tetragonal Ba2Mg2AsSbF2 in P4mm was studied in MGGAC (remark: doubtful), where its hole effective mass mh* harmonically averaged over directions equals 0.600 m₀. CdS in P3m1 was studied in r2SCAN, where its hole effective mass mh* harmonically averaged over directions equals 0.370 m₀. In the lab, CdS (phase not stated) shows a hole mass of 0.8 m_e (weighted average). Within r2SCAN, hexagonal Li2NbVSe4 in P-6m2 (remark: doubtful: the gap is so narrow that the bands may be inverted) is found to have a hole effective mass mh* harmonically averaged over directions of 0.941 m₀. Within TASK, orthorhombic PbAl2HfO6 in Amm2 (remark: doubtful) is found to have a hole effective mass mh* harmonically averaged over directions of 1.254 m₀. Within r2SCAN, RbGaHf2O6 in P4/mmm (+3% biaxial strain in the (110) plane) (remark: doubtful) is found to have a hole effective mass mh* harmonically averaged over directions of 1.929 m₀. Within rev-vdW-DF2, orthorhombic tin monophosphide (SnP) in Cmc2_1 is found to have a hole effective mass mh* harmonically averaged over directions of 0.316 m₀. Within optB86b-vdW, orthorhombic AtBr2Cl in Cmc2_1 is found to have a hole effective mass mh* harmonically averaged over directions of 1.444 m₀. Within r2SCAN, trigonal NaFeAlH6 in P312 (+0.75% isotropic strain within the (0001) plane) (remark: doubtful) is found to have a hole effective mass mh* harmonically averaged over directions of 6.419 m₀. Within r2SCAN, Rb3AsS4 in I-43m is found to have a hole effective mass mh* harmonically averaged over directions of 1.900 m₀. Within LDA+U, monoclinic H4MnO2Cl2 in C2/m (ε_[001] = +1.5%, uniaxial) (remark: not the ground state; doubtful) is found to have a hole effective mass mh* harmonically averaged over directions of 1.333 m₀. rhombohedral CaLa2SnO6 in R-3 was studied in PBEsol, where its hole effective mass mh* harmonically averaged over directions equals 1.308 m₀. Within PBEsol, CsHI2 in I4/mcm (-1% uniaxial strain along [100]) is found to have a hole effective mass mh* harmonically averaged over directions of 0.974 m₀, a strain energy of 0.127 meV atom⁻¹ and a uniaxial stress σ (positive in tension) of -0.102 GPa. Within optB86b-vdW, orthorhombic C2H3N5O2 in P2_12_12_1 (remark: doubtful) is found to have a hole effective mass mh* harmonically averaged over directions of 5.022 m₀. tetragonal Rb2LiAuH6 in I4/mmm (+1% [100] uniaxial strain, lateral dimensions fixed) was studied in HSE06 (remark: doubtful), where its hole effective mass mh* harmonically averaged over directions equals 0.867 m₀. Within rVV10, orthorhombic C5H3I2N in Fmm2 (ε_[100] = +1.5%, uniaxial) is found to have a hole effective mass mh* harmonically averaged over directions of 0.963 m₀, a strain energy of 0.186 meV atom⁻¹ and a uniaxial stress σ (positive in tension) of 0.246 GPa. Within r²SCAN+rVV10, triclinic Be2Si2P3As in P1 (58% unlike-species pairs, P1 ordering) is found to have a hole effective mass mh* harmonically averaged over directions of 0.320 m₀. Within PBEsol, tetragonal FrK2NbO4 in I-42m (sheared by +3% between the [110] and [001] axes) is found to have a hole effective mass mh* harmonically averaged over directions of 2.675 m₀, a strain energy of 0.683 meV atom⁻¹ and a τ of 0.363 GPa. Within r²SCAN+D3(BJ), orthorhombic C2H6O2S in Cmcm is found to have a hole effective mass mh* harmonically averaged over directions of 2.059 m₀. orthorhombic HfTi2Ni4Sb4 in Ama2 (lattice parameters set to HfTi2Pt4Sb4 values) was studied in PBEsol (remark: doubtful), where its hole effective mass mh* harmonically averaged over directions equals 0.630 m₀. hexagonal BaHSeI in P6_3mc (lattice parameters set to BaHSI values) was studied in HSE06 (remark: doubtful), where its hole effective mass mh* harmonically averaged over directions equals 1.826 m₀. orthorhombic In3GaP4 in Amm2 (+2.25% isotropic strain within the (001) plane) was studied in PBEsol, where its hole effective mass mh* harmonically averaged over directions equals 0.126 m₀, its strain energy equals 6.964 meV atom⁻¹ and its average in-plane stress (tensile positive) equals 2.043 GPa. Sr2AlNbO6 in Fm-3m (+0.75% biaxial strain in the (111) plane) was studied in HISS (remark: doubtful), where its hole effective mass mh* harmonically averaged over directions equals 1.095 m₀. Within LDA, MgCdZn2S4 in R3m (+1.5% biaxial strain in the (0001) plane, other dimensions held) is found to have a hole effective mass mh* harmonically averaged over directions of 0.482 m₀. monoclinic Pb2HgTe2Cl2 in C2/m was studied in GLLB-SC, where its hole effective mass mh* harmonically averaged over directions equals 0.620 m₀. monoclinic SrCaPt2O6 in C2/m was studied in HSE06 (remark: doubtful), where its hole effective mass mh* harmonically averaged over directions equals 2.265 m₀. monoclinic C8H20AuF6N4P in C2/m was studied in HSE06+D3 (remark: doubtful), where its hole effective mass mh* harmonically averaged over directions equals 4.004 m₀. Within LDA, H3CdSCl3 in Pm (remark: doubtful) is found to have a hole effective mass mh* harmonically averaged over directions of 0.577 m₀. triclinic CsSe3 in P-1 was studied in r2SCAN (remark: doubtful), where its hole effective mass mh* harmonically averaged over directions equals 2.224 m₀. Within PBEsol, triclinic Li2BeSiTe4 in P1 (+4.5% isotropic strain within the (001) plane) is found to have a hole effective mass mh* harmonically averaged over directions of 0.636 m₀, a strain energy of 9.443 meV atom⁻¹ and an average in-plane stress (tensile positive) of 1.250 GPa. Within PBEsol, wurtz-stannite AgCd2GaS4 (-4.5% isotropic strain within the (001) plane) is found to have a hole effective mass mh* harmonically averaged over directions of 0.358 m₀, a strain energy of 30.70 meV atom⁻¹ and an average in-plane stress (tensile positive) of -4.624 GPa. triclinic C2H6N10O2 in P-1 (-1% isotropic strain within the (001) plane) was studied in r²SCAN+D3(BJ) (remark: doubtful), where its hole effective mass mh* harmonically averaged over directions equals 4.598 m₀. orthorhombic GaSBr in Amm2 was studied in TPSS, where its hole effective mass mh* harmonically averaged over directions equals 0.859 m₀.